## BaPd2Si in Cmcm
r²SCAN results
colour CIELAB (L*): 74
colour CIELAB (a*): 1
colour CIELAB (b*): 4
colour CIELAB (C*): 4